DFT results

When the band of the twist of CH2 bonded to C and N (mixed with the wag of CH2 bonded to C and N; the higher in wavenumber of 2 such; one mode per cell) at the reacting site before the step (O)2Hf(NEtMe)2* + H2O → (O)2Hf(NEtMe)(OH)* + HNEtMe (earlier: Hf(NEtMe)4 binds at O-H and loses NEtMe as HNEtMe, then the grafted group loses NEtMe as HNEtMe to another O-H) on amorphous SiO₂ with a surface OH density of 4.1 nm⁻² (A_cell = 1.5 nm²) is calculated with rev-vdW-DF2 (remark: not checked against measurements; one small patch, and a learned potential made the glass), the infrared band strength per cell for out-of-plane polarisation is 2.9 km/mol.